We ran HSE06 on a Br_{S} center in Ba₃S₂Se₅Th (Imm2, No. 44) and found that its (+/-) thermodynamic transition level above the valence band edge is 1.01 eV and its (+/-) thermodynamic transition level below the conduction band edge is 1.47 eV.
When a V_{Zn} center in ordered Mg₀.₅Hg₀.₂₅Zn₀.₂₅S (I4̄2m, No. 121) is calculated with r2SCAN with HSE06 band edges (remark: further charges may be stable), the (2+/0) thermodynamic transition level above the valence band edge is 0.85 eV, the (2+/0) thermodynamic transition level below the conduction band edge is 1.94 eV, the (0/-) thermodynamic transition level above the valence band edge is 1.40 eV, the (0/-) thermodynamic transition level below the conduction band edge is 1.39 eV, the (-/2-) thermodynamic transition level above the valence band edge is 1.46 eV and the (-/2-) thermodynamic transition level below the conduction band edge is 1.33 eV.
When a Ca_{Y} center in F₃Y (P3̄c1, No. 165) is calculated with DD-RSH-CAM (remark: further charges may be stable), the (0/-) thermodynamic transition level above the valence band edge is 3.12 eV and the (0/-) thermodynamic transition level below the conduction band edge is 10.32 eV.
When a Te_{Sb} center in RuSbTa (F4̄3m, No. 216) is calculated with DD-RSH-CAM (remark: further charges may be stable), the (+/0) thermodynamic transition level above the valence band edge is 1.11 eV and the (+/0) thermodynamic transition level below the conduction band edge is 0.00 eV.
When a N_{O} center in Ba₃O₅Si (I4/mcm, No. 140) (16l site at (0.13, 0.63, 0.34)) is calculated with HSE06, the (0/-) thermodynamic transition level above the valence band edge is 1.46 eV and the (0/-) thermodynamic transition level below the conduction band edge is 3.55 eV.
We ran HSE06 on a B_{C} center in Al₄C₄Si (P6₃mc, No. 186) (on the 2b lattice site, (x, y, z) = (1/3, 2/3, 0.21)) (remark: further charges may be stable) and found that its (0/-) thermodynamic transition level above the valence band edge is 0.32 eV and its (0/-) thermodynamic transition level below the conduction band edge is 1.61 eV.
When Se on Br's site in NdBi2O4Br (P4/mmm) is calculated with HSE06 (remark: further charges may be stable; 4f levels left out), the (+/0) thermodynamic transition level above the valence band edge is 0.40 eV, the (+/0) thermodynamic transition level below the conduction band edge is 1.73 eV, the (0/-) thermodynamic transition level above the valence band edge is 1.12 eV and the (0/-) thermodynamic transition level below the conduction band edge is 1.01 eV.
We ran HSE06 on N on Si's site in LiSi2N3 (Cmc21) and found that its (2-/3-) thermodynamic transition level above the valence band edge is 4.17 eV and its (2-/3-) thermodynamic transition level below the conduction band edge is 2.34 eV.
We ran DD-RSH-CAM on a Li_{Mg} center in B₂Ba₂MgO₆ (R3̄m, No. 166) (remark: further charges may be stable) and found that its (0/-) thermodynamic transition level above the valence band edge is 1.63 eV and its (0/-) thermodynamic transition level below the conduction band edge is 6.83 eV.
When a Hᵢ center in AlLa₂O₆Sc (P2₁/c, No. 14) is calculated with r2SCAN with HSE06 band edges, the (+/-) thermodynamic transition level above the valence band edge is 3.84 eV and the (+/-) thermodynamic transition level below the conduction band edge is 2.06 eV.
When a V_{Ac} center in AcAgCaTe₃ (P2₁/m, No. 11) is calculated with r2SCAN+rVV10 with HSE06 band edges (remark: further charges may be stable), the (+/3-) thermodynamic transition level above the valence band edge is 0.40 eV and the (+/3-) thermodynamic transition level below the conduction band edge is 1.08 eV.
We ran r2SCAN with HSE06 band edges on a V_{Ir} center in IrPS (P2₁3, No. 198) (remark: further charges may be stable) and found that its (0/-) thermodynamic transition level above the valence band edge is 1.45 eV, its (0/-) thermodynamic transition level below the conduction band edge is 1.26 eV, its (-/2-) thermodynamic transition level above the valence band edge is 1.82 eV, its (-/2-) thermodynamic transition level below the conduction band edge is 0.89 eV, its (2-/3-) thermodynamic transition level above the valence band edge is 2.10 eV and its (2-/3-) thermodynamic transition level below the conduction band edge is 0.62 eV.
We ran HSE06 on a N_{O} center in scheelite CaO₄W and found that its (0/-) thermodynamic transition level above the valence band edge is 2.27 eV and its (0/-) thermodynamic transition level below the conduction band edge is 3.42 eV.
We ran HSE06 on a Mgᵢ center in perovskite F₃KMg (remark: further charges may be stable) and found that its (2+/+) thermodynamic transition level above the valence band edge is 7.34 eV, its (2+/+) thermodynamic transition level below the conduction band edge is 2.27 eV, its (+/0) thermodynamic transition level above the valence band edge is 8.36 eV and its (+/0) thermodynamic transition level below the conduction band edge is 1.24 eV.
When a V_{In} center in ordered In₀.₅Al₀.₅N (Pna2₁, No. 33) is calculated with r2SCAN with HSE06 band edges, the (0/-) thermodynamic transition level above the valence band edge is 1.69 eV, the (0/-) thermodynamic transition level below the conduction band edge is 1.09 eV, the (2-/3-) thermodynamic transition level above the valence band edge is 2.47 eV and the (2-/3-) thermodynamic transition level below the conduction band edge is 0.31 eV.
We ran HSE06 on a Ba_{Hf} center in monoclinic HfO₂ (P2₁/c, No. 14) (remark: the host may rearrange around Ba_Hf(+1); a lower state of Ba_Hf(+1) may be missing; the host may rearrange around Ba_Hf(0)) and found that its (+/0) thermodynamic transition level above the valence band edge is 0.71 eV and its (+/0) thermodynamic transition level below the conduction band edge is 4.97 eV.